Calculated properties

[DFT-r2SCAN] Ti3SiC2 [P63/mmc], Al on C's site (remark: not checked against measurements): Al impurity formation energy, referenced to bulk Al and diamond = 5.88 eV
[DFT-r2SCAN] RhAl [Pm-3m], N trapped at a vacancy of Al, N next to 4 Al and 1 Rh, one Rh atom moved from its own site to a site of Al, including the vacancy's formation, N taken from NH3 with release of H2, removed Al referred to the pure element (remark: not checked against measurements): dissolution energy neglecting zero-point vibrations = 5.86 eV, solution energy E_sol including zero-point energy = 5.44 eV
[PBEsol on rescaled r2SCAN geometries] copper [Fm-3m, cubic], B bound to a monovacancy, B next to 12 Cu, including the vacancy's formation, B taken from B2H6 with release of H2 (remark: not checked against measurements): dissolution energy neglecting zero-point vibrations = 1.81 eV, E_sol incl. r2SCAN ZPE = 1.40 eV
[PBEsol on r2SCAN geometries] Ir interstitial in a-Hf41Si11N48, relaxed from the largest voids, mean over sites (remark: not checked against measurements; a learned potential made the glass): formation energy in the Ir-rich limit (bulk Ir reference) = -0.65 eV
[r2SCAN on r2SCAN+rVV10 geometries] amorphous hydrogenated silicon carbide (a-SiC:H) containing 42 at.% hydrogen (Si40C44H60 model), one Ne atom, at one cell's lowest site, centred 2.13 Å from the nearest atom of the undisturbed glass, closest contact Ne to H 2.15 Å (remark: not checked against measurements; the glass is a bond-switching model): E(host + dissolved gas) − E(host) − E(free gas) = 0.07 eV
[r2SCAN+rVV10 on r2SCAN geometries] isolated Ru atom dissolved in borosilicate glass (B/Si = 4/15), charge 0, mean over cells' lowest sites (remark: not checked against measurements; the glass is a bond-switching model): formation energy in the Ru-rich limit (bulk Ru reference) = 5.11 eV, insertion energy relative to an isolated Ru atom = -1.56 eV
[DFT-r2SCAN] ditantalum nitride [P-31m, trigonal], Ni-for-N substitution (Ni_N), the lowest of the inequivalent sites (remark: not checked against measurements): defect formation energy of dissolved Ni, chemical potentials set by bulk Ni and N2 = 5.49 eV
[PBEsol on r2SCAN geometries] zirconium nitride [Fm-3m, cubic], Ni-for-N substitution (Ni_N), rich limits set by the pure elements or spontaneous vacancies, ignoring other compounds (remark: not checked against measurements): dissolution energy of Ni from bulk Ni (Zr-rich) = 1.50 eV, dissolution energy of Ni from bulk Ni (N-rich) = 4.47 eV